DFT results

crystal & system & theory & remark & result \\
\hline
amorphous oxide of In and Ga in the atomic ratio 1:5 & Ga atom (bonded to 4 O at 1.82 to 1.91 Å), quenched sample no. 5, free of defects & HSE06 on r²SCAN geometries & such values missed their lab check; a learned potential made the glass & nuclear quadrupole coupling constant C_Q of ⁷¹Ga 16.7 MHz \\
amorphous oxide of Ga and Zn in the atomic ratio 5:1 & Ga atom (bonded to 5 O; 3.84 Å from the defect) at an O vacancy holding one H (charge +1; as H on metal; the missing O was bonded to 2 Ga and 1 Zn; nearest metals Ga at 1.6 Å, Zn at 2.3 Å, Ga at 2.8 Å, Ga at 2.8 Å and Ga at 3.2 Å) & LAK on r²SCAN geometries & such values missed their lab check; a learned potential made the glass & nuclear quadrupole coupling constant C_Q of ⁷¹Ga -11.2 MHz \\
amorphous oxide of Ga and Zn in the atomic ratio 2:1 & Ga atom (bonded to 4 O; 3.47 Å from the defect) at an O vacancy holding one H (charge +1; as H on metal; the missing O was bonded to 3 Ga; nearest metals Ga at 1.6 Å, Ga at 2.7 Å, Ga at 3.2 Å, Ga at 3.4 Å and Zn at 3.4 Å) & HSE06 on r²SCAN geometries & such values missed their lab check; a learned potential made the glass; the sign means little, as η is near 1 & nuclear quadrupole coupling constant C_Q of ⁷¹Ga 14.5 MHz \\
amorphous InGaZnO_x (In/Ga/Zn molar ratio 2/3/1) & Ga atom (with a share of the trapped electrons; neighbours O at 1.88, 1.91 and 1.95 Å; nearest metal In at 2.65 Å; 1.81 Å from the defect) at an O vacancy (charge 0; the missing O was bonded to 1 In and 2 Ga; nearest metals In at 1.3 Å, Ga at 1.8 Å, Ga at 2.4 Å, In at 3.3 Å and Zn at 3.5 Å) & HSE06 on r²SCAN geometries & such values missed their lab check; a learned potential made the glass & nuclear quadrupole coupling constant C_Q of ⁷¹Ga -20.5 MHz; electric-field-gradient (EFG) asymmetry η 0.26 \\
Ga$_2$O$_3$ with an amorphous structure & Ga atom (bonded to 4 O; 3.68 Å from the defect) at interstitial H (charge -1; as H on metal; nearest metals Ga at 1.5 Å, Ga at 2.2 Å, Ga at 2.7 Å, Ga at 2.8 Å and Ga at 2.9 Å) & r²SCAN & such values missed their lab check; a learned potential made the glass; usually not the lowest form at this charge & nuclear quadrupole coupling constant C_Q of ⁷¹Ga -17.8 MHz; electric-field-gradient (EFG) asymmetry η 0.65 \\
amorphous InGaZnO_x (In/Ga/Zn molar ratio 1/4/1) & Ga atom (bonded to 5 O; to 4 O without the defect; 3.68 Å from the defect) at an O vacancy (charge 0; the missing O was bonded to 3 Ga; nearest metals Ga at 1.4 Å, Ga at 1.7 Å, Ga at 2.0 Å, Ga at 3.3 Å and Ga at 3.7 Å) & r²SCAN & such values missed their lab check; a learned potential made the glass; includes a lasting rearrangement of the glass & nuclear quadrupole coupling constant C_Q of ⁷¹Ga -11.7 MHz; electric-field-gradient (EFG) asymmetry η 0.26 \\
amorphous In-Ga-Zn oxide (In:Ga:Zn = 1:3:2) & Ga atom (bonded to 4 O; 3.96 Å from the defect) at an O vacancy holding one H (charge +1; as H on metal; the missing O was bonded to 2 Ga and 1 Zn; nearest metals Ga at 1.8 Å, Zn at 2.0 Å, Ga at 2.8 Å, Zn at 3.3 Å and Ga at 3.5 Å) & HSE06 on r²SCAN geometries & such values missed their lab check; a learned potential made the glass; includes a lasting rearrangement of the glass & nuclear quadrupole coupling constant C_Q of ⁷¹Ga 16.9 MHz \\
amorphous In-Ga-Zn oxide (In:Ga:Zn = 1:2:1) & Ga atom (bonded to 5 O at 1.91 to 2.00 Å), defect-free, quenched sample 8 & HSE06 on r²SCAN geometries & such values missed their lab check; a learned potential made the glass & nuclear quadrupole coupling constant C_Q of ⁷¹Ga 23.2 MHz \\
amorphous oxide of Ga and Zn in the atomic ratio 1:5 & Ga atom (bonded to 4 O; 3.51 Å from the defect) at an O vacancy holding one H (charge -1; as H on metal; the missing O was bonded to 4 Zn; nearest metals Zn at 1.9 Å, Zn at 2.0 Å, Zn at 2.1 Å, Zn at 2.2 Å and Zn at 3.4 Å) & LAK on r²SCAN geometries & such values missed their lab check; a learned potential made the glass; it may ionize in a larger cell; metals trap two of the electrons, and in HSE06 such forms are almost never as stable as charge +1; the sign means little, as η is near 1 & nuclear quadrupole coupling constant C_Q of ⁷¹Ga -11.6 MHz \\
amorphous In-Ga oxide (In:Ga = 1:1) & Ga atom (bonded to 4 O; 2.34 Å from the defect) at two interstitial H from a split H2 (charge 0; as one H on metal and a hydroxyl; the metals nearest to either H are In at 1.8 Å, Ga at 2.3 Å, In at 2.7 Å, In at 2.7 Å and In at 2.8 Å) & LAK on r²SCAN geometries & such values missed their lab check; a learned potential made the glass & nuclear quadrupole coupling constant C_Q of ⁷¹Ga 21.1 MHz \\
amorphous oxide of In and Ga in the atomic ratio 1:2 & Ga atom (bonded to 4 O; to 5 O without the defect; 2.32 Å from the defect) at an O vacancy (charge +2; the missing O was bonded to 2 In and 2 Ga; nearest metals Ga at 2.3 Å, In at 2.4 Å, Ga at 2.4 Å, In at 2.4 Å and Ga at 3.3 Å) & r²SCAN & such values missed their lab check; a learned potential made the glass & nuclear quadrupole coupling constant C_Q of ⁷¹Ga -11.7 MHz; electric-field-gradient (EFG) asymmetry η 0.53 \\
amorphous oxide of Ga and Zn in the atomic ratio 1:1 & Ga atom (bonded to 4 O at 1.83 to 1.88 Å) (the 3rd highest in coupling of 3 such), quenched sample no. 6, free of defects & HSE06 on r²SCAN geometries & such values missed their lab check; a learned potential made the glass & nuclear quadrupole coupling constant C_Q of ⁷¹Ga -18.1 MHz \\